DFT results

At the rev-vdW-DF2 level, the reaction SiCl4* → SiCl3* + Cl* on Si-terminated Mo3Si(110) precovered with 11.8 N per nm² (1.35 nm² cell) (remark: this method missed its lab check on clean surfaces' barriers; the surface itself rearranges; the layer rearranges into a higher form than its reference, and a lower one may exist; the layer rearranges into a lower form than its reference; the layer has a lower arrangement that the search missed; counts from the reactant's rearranged layer; may include a further rebuilding of the surface) shows a reverse activation barrier from the separately adsorbed products of 2.18 eV. At the r²SCAN level, an O atom (bonded to 1 In, 1 Ga and 1 Zn; 3.33 Å from the defect) at interstitial H (charge -1; as H on metal; nearest metals In at 1.9 Å, Ga at 1.9 Å, Zn at 2.6 Å, Ga at 2.8 Å and Zn at 3.1 Å) in amorphous InGaZnO_x (In/Ga/Zn molar ratio 1/4/1) (remark: such values missed their lab check; a learned potential made the glass; usually not the lowest form at this charge; includes a lasting rearrangement of the glass) shows a quadrupole coupling C_Q of ¹⁷O of 5.21 MHz and a field-gradient asymmetry η of 0.49. According to HSE, Hf on La's site next to interstitial O in hexagonal La2O3 (P-3m1) (in its lowest form at each charge) (remark: the supercell may bias an open shell's anisotropy; not checked against measurements) has a change in formation energy at a hydrostatic volume change of -1.5% (charge +2, Fermi level at the valence band top) of 83 meV, a change in formation energy at a hydrostatic volume change of +1.5% (charge +2, Fermi level at the valence band top) of -84 meV, a change in formation energy at -2% biaxial strain in the (001) plane (charge +2, Fermi level at the valence band top) of 18 meV, a change in formation energy at +2% biaxial strain in the (001) plane (charge +2, Fermi level at the valence band top) of 128 meV, a change in formation energy at -1% strain under uniaxial stress along [100] in the most favourable orientation (charge +2, Fermi level at the valence band top) of 12 meV and a change in formation energy at +1% strain under uniaxial stress along [100] in the most favourable orientation (charge +2, Fermi level at the valence band top) of 6 meV. At the HSE06 ΔSCF on r²SCAN+rVV10 geometries level, a Zr atom (bonded to 4 Cl, and to 2 F of the surface) of intact adsorbed ZrCl4 on Si(100)-(2×1), with one F on each dimer atom (coverage 0.85 per nm²) (remark: not checked against measurements; at best metastable, as a reacted form is lower; less sure, as electrons probably drifted into a level that the hole pulls down; less sure for a transition metal in a compound) shows a core-level Zr 3d5/2 binding-energy shift (relative to Zr bonded to 4 Cl in gaseous ZrCl4) of -0.94 eV. According to HSE06-D3(BJ)//r²SCAN+rVV10, the etch step (*Ge)2(*SiH)Ge• + CF4(g) → (*Ge)2(*SiH)GeF + CF3(g) (the dangling bond taking F from CF4) on (100) surface of Si$_{0.5}$Ge$_{0.5}$ in the 2×1 reconstruction with one H at each end of every dimer (1.22 nm² surface cell) (remark: this method missed its lab check on barriers; one random arrangement of the alloy; semilocal DFT tends to lower or remove radicals' barriers) has an activation barrier (from the adsorbed state) of 1.76 eV, a transition-state energy (relative to the separated reactants) of 1.62 eV, a reverse barrier (from the adsorbed products) of 1.01 eV and an overall barrier (largest rise from any state to a later one, desorption included) of 1.76 eV. At the RPBE on rescaled r²SCAN geometries level, C at a vacancy trap on the Mo sublattice of MoP (#187) (remark: not checked against measurements) shows a log10 of the vacancies per host atom needed to trap half of the C (100 °C) of -21.5, a log10 of the vacancies per host atom needed to trap half of the C (400 °C) of -12.0 and a log10 of the vacancies per host atom needed to trap half of the C (800 °C) of -7.6. At the harmonic transition-state theory on r²SCAN+rVV10//rev-vdW-DF2 level, the reaction Sc(cyclo[CCHCHCHCH])CpCl* → ScCpCl* + cyclo[CCHCHCHCH]* on Al/Sc-terminated Al3Sc(111) (remark: the same calculation in rev-vdW-DF2 missed its lab check on barriers; an adsorbate's ring lies on the surface, and has nearly left its metal) shows a log10 of the forward rate constant in s⁻¹ (200 °C) of 5.5, a log10 of the forward rate constant in s⁻¹ (300 °C) of 6.8 and a log10 of the forward rate constant in s⁻¹ (400 °C) of 7.7. At the LAK on r²SCAN geometries level, a Zn atom (bonded to 4 O; 3.48 Å from the defect) at interstitial H (charge -1; as a hydroxyl; nearest metals Zn at 2.6 Å, Zn at 2.6 Å, In at 2.6 Å, In at 2.6 Å and Ga at 2.7 Å) in amorphous InGaZnO_x (In/Ga/Zn molar ratio 5/1/3) (remark: such values missed their lab check; a learned potential made the glass; metals trap two of the electrons, and in HSE06 such forms are almost never as stable as charge +1; includes a lasting rearrangement of the glass) shows a quadrupole coupling C_Q of ⁶⁷Zn of -9.0 MHz. At the transition-state theory with Eckart tunneling on PW6B95-D3(BJ)//ωB97X-D3(BJ) level, the gas-phase abstraction Ta(CH3O)5 + O → Ta(CH3O)4(HCHO) + OH (remark: not checked against measurements; overstated, as the saddle lies below the reactants) shows a log10 of the rate constant in cm³ molecule⁻¹ s⁻¹ (100 °C, high-pressure limit) of -9.2, a log10 of the rate constant in cm³ molecule⁻¹ s⁻¹ (200 °C, high-pressure limit) of -9.2, a log10 of the rate constant in cm³ molecule⁻¹ s⁻¹ (300 °C, high-pressure limit) of -9.2 and a log10 of the rate constant in cm³ molecule⁻¹ s⁻¹ (400 °C, high-pressure limit) of -9.2. At the r²SCAN+rVV10//rev-vdW-DF2 level, the decomposition of HCHO* to HCO* + H* over Ru(0001) in the presence of coadsorbed cyclopentadienyl (Cp) at 1.9 nm⁻² (surface cell area 1.59 nm²) (remark: the same calculation in rev-vdW-DF2 missed its lab check on clean surfaces' barriers; any barrier to entering the layer is left out; a reactant or product has no intact minimum) shows an energy of the transition state relative to the gas-phase reactant of -1.49 eV. According to rev-vdW-DF2, W at the coincidence interface of Ir(111) with two sheets of graphene (one solute atom per 0.83 nm², matched at 13:16 surface cells, rotated by 13.9°, graphene strained by -0.5% and -0.5%) (remark: the same calculation in r2SCAN missed its lab check; an idealized interface, with no sites tried inside the graphene) has a Rice-Wang change in the work of separation per solute atom (negative if embrittling) (solute on the Ir fracture surface) of 0.00 eV. At the optB88-vdW//rev-vdW-DF2 level, SiH$_3$CH$_3$ adsorbed on the PF$_3$-precovered (4.3 nm⁻²), Co/Si-terminated CoSi(100) surface (surface cell area 1.17 nm²) (remark: the same calculation in rev-vdW-DF2 missed its lab check on clean surfaces; it may split as it lands) shows a change in adsorption energy from the clean surface (positive if weaker) of -0.04 eV. According to GGA-PBEsol, a 4-atom Co cluster on α-cristobalite SiO2(101) with 2.4 OSiMe3 and 2.4 OH per nm² (unreacted with the surface) (remark: the same calculation in r2SCAN+rVV10 missed its lab check; may include a change of the surface itself; an atom lies within the surface; rests on an intact structure that is metastable against reacting with the surface; the flat form isn't level) has an energy of the heaped or upright form less the flat-lying form of -1.23 eV. At the r²SCAN level, a Ga atom (bonded to 4 O; to 5 O without the defect; 2.31 Å from the defect) at an O vacancy holding one H (charge -1; as H on metal; the missing O was bonded to 2 In and 2 Ga; nearest metals Ga at 1.6 Å, Ga at 1.7 Å, In at 2.5 Å, In at 2.9 Å and In at 3.5 Å) in amorphous InGaZnO_x (In/Ga/Zn molar ratio 3/2/1) (remark: not checked against measurements; a learned potential made the glass; metals trap two of the electrons, and in HSE06 such forms are almost never as stable as charge +1; includes a lasting rearrangement of the glass; without the cell's charged background, about 0.2 eV higher per unit of positive charge; with the core hole its sign may differ) shows an initial-state Ga 1s binding-energy shift (relative to its element's mean in the defect-free film) of 0.34 eV and an initial-state Ga 1s binding-energy shift (relative to the same atom without the defect) of 0.43 eV. At the LAK on r²SCAN geometries level, a Zn atom (bonded to 4 O; 3.70 Å from the defect) at an O vacancy with one H 3.9 Å away (charge -1; as H on metal; the missing O was bonded to 1 In and 3 Zn; the metals nearest to the vacant site are In at 1.7 Å, Zn at 1.8 Å, In at 2.4 Å, In at 2.5 Å and Zn at 3.2 Å) in amorphous In-Zn oxide (In:Zn = 1:2) (remark: such values missed their lab check; a learned potential made the glass; it may ionize in a larger cell; metals trap two of the electrons, and in HSE06 such forms are almost never as stable as charge +1; includes a lasting rearrangement of the glass; the sign means little, as η is near 1) shows a quadrupole coupling C_Q of ⁶⁷Zn of -17.0 MHz. At the r²SCAN level, a Ga atom (bonded to 5 O; to 4 O without the defect; 3.71 Å from the defect) at interstitial H (charge +1; as a hydroxyl; nearest metals Ga at 2.6 Å, Ga at 2.6 Å, Ga at 2.7 Å, Ga at 3.1 Å and In at 3.3 Å) in amorphous In-Ga oxide (In:Ga = 1:2) (remark: not checked against measurements; a learned potential made the glass; includes a lasting rearrangement of the glass; without the cell's charged background, about 0.2 eV higher per unit of positive charge; with the core hole its sign may differ) shows an initial-state Ga 1s binding-energy shift (relative to its element's mean in the defect-free film) of 0.23 eV and an initial-state Ga 1s binding-energy shift (relative to the same atom without the defect) of 0.03 eV.